PBEsol run on Ba₂MoO₆Zr (space group No. 225) (remark: doubtful) finished: highest spin moment of any atom = 0.409 μ_B
r2SCAN run on CrNbO₄ (space group No. 31) finished: highest spin moment of any atom = 2.283 μ_B
PBE+U run on Cs₂F₆InNi (space group No. 225) finished: highest spin moment of any atom = 1.790 μ_B
PBE run on Ba2GaFeO4F2 (space group I4/mmm), on the lattice of Ba2ScGaO4F2 finished: highest spin moment of any atom = 3.780 μ_B
PBE run on LaYCr2O6 (space group R3), at 7.5 GPa finished: highest spin moment of any atom = 2.487 μ_B
PBE run on Co₁₂Mn₅Y₂ (space group No. 166) finished: highest spin moment of any atom = 1.180 μ_B
r2SCAN run on Sr2RuSnO6 (space group I4/m), at 5 GPa finished: highest spin moment of any atom = 1.136 μ_B
PBE run on CrMnO3 (space group R3) (remark: doubtful) finished: highest spin moment of any atom = 4.053 μ_B
rSCAN run on cubic CoLaO₃ (remark: doubtful) finished: highest spin moment of any atom = 1.563 μ_B
r2SCAN run on Ba₂La₂Mn₄O₁₁ (space group No. 65) finished: highest spin moment of any atom = 3.740 μ_B
PBE+U run on O₁₃Pb₄V₄ (space group No. 1) finished: highest spin moment of any atom = 1.000 μ_B
PBEsol run on O₄TaV (space group No. 36), at 10 GPa finished: highest spin moment of any atom = 1.860 μ_B
PBEsol run on Mn₂STe (space group No. 6), +1.5% uniaxial strain along [100], other dimensions held finished: highest spin moment of any atom = 3.562 μ_B, strain energy = 1.138 meV/atom, uniaxial stress (+ tensile, − compressive) = 1.022 GPa
PBEsol run on F₆MnRb₂ (space group No. 225), +1.6% biaxial strain in the (111) plane finished: highest spin moment of any atom = 2.694 μ_B, strain energy = 0.430 meV/atom, mean in-plane stress (negative in compression) = 0.493 GPa
PBE run on NiBr3 (space group R-3), on the lattice of CrBr3 finished: highest spin moment of any atom = 0.717 μ_B
PBE+U run on CsMn₃O₁₉P₅ (space group No. 8) finished: highest spin moment of any atom = 3.130 μ_B
r2SCAN run on Ba₄Co₂O₉Sc₂ (space group No. 69) finished: highest spin moment of any atom = 2.420 μ_B
HSE06 run on AsBrCaMn (space group No. 25) (remark: not the ground state) finished: highest spin moment of any atom = 4.533 μ_B
PBEsol run on O₄TaTi (space group No. 113) finished: highest spin moment of any atom = 0.563 μ_B
HSE06 run on CrSiTe3, sheet, +1% biaxial strain in its plane finished: highest spin moment of any atom = 3.438 μ_B
SCAN run on ReSe₃TaTe (space group No. 156), at 1.5 GPa (remark: doubtful) finished: highest spin moment of any atom = 0.589 μ_B
PBE+U run on BaCr₂O₁₄P₄ (space group No. 2) finished: highest spin moment of any atom = 2.910 μ_B
r2SCAN run on Bi₂Mn₂O₉Rh₂ (space group No. 55) finished: highest spin moment of any atom = 4.080 μ_B
r2SCAN run on CoMgO₂ (space group No. 166), at 4 GPa finished: highest spin moment of any atom = 2.564 μ_B
LDA run on KLiMn₃O₆ (space group No. 5) (remark: doubtful: the run may have ended in a false, metastable or unconverged electronic or spin state) finished: highest spin moment of any atom = 3.437 μ_B
r2SCAN run on h-MnO₃Y (space group No. 185) finished: highest spin moment of any atom = 3.780 μ_B [measured: ordered moment 3.3 μB (hexagonal, for Mn, 10 K, neutron powder diffraction)]
PBE+U run on Cr₂Na₅Ni₄O₁₂ (space group No. 2) finished: highest spin moment of any atom = 2.260 μ_B
LDA (VWN)+U run on CoF₄Ni (space group No. 65) finished: highest spin moment of any atom = 2.736 μ_B
PBEsol run on CdCs₆NiO₂ (space group No. 187), -0.5% biaxial strain in the (10-10) plane finished: highest spin moment of any atom = 1.047 μ_B
r2SCAN run on FeMnO₅Rb₆ (space group No. 8) finished: highest spin moment of any atom = 4.250 μ_B
PBE run on HfNiO₃ (space group No. 148), spins ferromagnetic finished: highest spin moment of any atom = 1.578 μ_B
PBEsol run on CrO₄Ta (space group No. 109), spins ferromagnetic finished: highest spin moment of any atom = 2.740 μ_B